Simulation summary

r2SCAN with HSE06 band edges gives a zirconium vacancy in SrZrO3 (Pnma, no. 62) a transition level above valence band (+4/+3) of 1.26 eV, a transition level below conduction band (+4/+3) of 4.05 eV, a transition level above valence band (0/-4) of 1.67 eV and a transition level below conduction band (0/-4) of 3.64 eV.